DFT results

compound  symmetry  functional  magnetic moment [μB per atom]
Sr2La3In2TaO12  P-1  DFT (r2SCAN)  0.00
BaMoO4  No. 33  r2SCAN+U  0.00
InLa4Te3  No. 221  r2SCAN+rVV10  0.00
BaO4SrZr  No. 113  DFT (r2SCAN)  0.00
AlLaN2  No. 129  DFT (r2SCAN)  0.00
Al2Re2Ta2W3  No. 139  r2SCAN+rVV10  0.00
O3Si2  No. 148  r2SCAN+rVV10  0.00
BeCHF2  P-3m1  r2SCAN+rVV10  0.00